Task: estimate the rev-vdW-DF2 result for the band of the C-H stretch of CH2 bonded to C and N (mixed with the antisymmetric C-H stretch of CH2 bonded to two C; the highest in wavenumber of 3 such; 2 modes per cell) at the reacting site after the step O-H* + SiMe3(NC4H8) → O-SiMe2(NC4H8)* + CH4 on amorphous SiO2 with a surface OH density of 4.1 nm⁻² (supercell cross-section 1.5 nm²) (remark: such values missed their lab check in r2SCAN+rVV10; one small patch, and a learned potential made the glass; the product may have lower forms).
Answer: harmonic wavenumber (intensity-weighted mean) 2993 cm-1